With r2SCAN, we obtain for the O12 Sr4 Ta3 Ti1(2 1 1) surface (Im$\bar{3}$m) a surface energy of 1.40 J/m2.
Calculations on B2 La1 Rh1 Ru2 (Cccm) with r2SCAN yield a density of 9.52 g/cm³, an energy above competing phases of 33 meV/atom, a cohesive energy of 6.29 eV/atom and a states at Fermi level of 0.51 per eV per atom.
Calculations on Cu4 K1 O4 Tl3 (Cm) (temperature: 300) with r²SCAN+U yield a lattice thermal conductivity in its best direction at 300 K by the Boltzmann equation in r2SCAN+U of 0.65 W/(m K), a mean lattice thermal conductivity with one isotope of each element at 300 K by the Boltzmann equation in r2SCAN+U of 0.59 W/(m K), a share of the heat-carrying phonons' scattering that is by four-phonon collisions at 300 K by the Boltzmann equation in r2SCAN+U of 21.3 %, a free path beyond which half of the heat is carried at 300 K by the Boltzmann equation in r2SCAN+U of 5.6 nm, a lattice thermal conductivity along a at 300 K by the Boltzmann equation in r2SCAN+U of 0.61 W/(m K) and a lattice thermal conductivity along b at 300 K by the Boltzmann equation in r2SCAN+U of 0.65 W/(m K).
Calculations on K1 Ru1 Se3 Ta2 (P2$_1$/m) with vdW-DF3-opt2 yield a magnetic moment of 0.00 μB/atom.
With r2SCAN, we obtain for the (131) surface of Ta6O (C2/m) a work function of 4.41 eV.
Calculations on Ti1 W4 (R$\bar{3}$m) with r2SCAN yield a formation energy of -0.09 eV/atom.
Calculations on Gd3Al5O12 (Ia-3d) with r2SCAN (remark: the magnetic order is undecided) yield a magnetic moment of 0.00 μB/atom.
With r2SCAN, we obtain for SrInGaO4 (Pnma) a Fröhlich coupling α of the electrons of 1.30, a binding of the electrons' large polaron of 89.9 meV, a mass of the electrons' large polaron of 0.360 mₑ, a Fröhlich coupling α of the holes of 4.72, a binding of the holes' large polaron of 345.9 meV and a mean energy of the longitudinal polar phonons of 68 meV.
With DD-r²SCANH with spin-orbit coupling, we obtain for O4 Rb4 Sn1 (P2$_1$2$_1$2$_1$) a calculated band gap of 5.81 eV.
With r2SCAN, we obtain for Bi1 Sm1 Te1 (P4/nmm) a formation energy of -1.26 eV/atom.
With r²SCANh, we obtain for La1 O2 Tl1 (R$\bar{3}$m) a formation energy of -2.44 eV/atom.
With r²SCAN, for the best-conducting or the mean polarisation, we obtain for Rb4K4Pt (I4/m) a photon energy at which transitions between bands give an ε2 of 1 for the best-conducting or the mean polarisation of 1.75 eV and an energy of the lowest plasmon for the best-conducting or the mean polarisation of 2.21 eV.
Calculations on Ag1 Cu1 Ge1 Mg1 Te4 (I$\bar{4}$) (temperature: 900, bands: hse06, carriers: holes, doping: 19) with strained cells' levels (r²SCAN, without spin-orbit coupling) yield a holes' deformation potential of 1.6 eV.
With Boltzmann equation in PET-MAD, on a structure that the potential relaxed and DFT didn't, we obtain for NaSrI2Br (Pnma) (temperature: 300) a mean width of the phonons, as a share of their frequency, at 300 K by the Boltzmann equation in a learned potential of 8.20 %.
Calculations on Lu2 Mo1 O6 (C2/c) with r²SCAN+U yield a formation energy of -3.14 eV/atom.
With derived from HSE06, and from the Bethe-Salpeter equation (on r²SCAN's bands, from G0W0's gap), with any spin-orbit correction, we obtain for Ba1 Mg1 O6 Sn1 W1 (R3m) a photon energy of the first bright exciton, with its try's spin-orbit shift of 3.47 eV.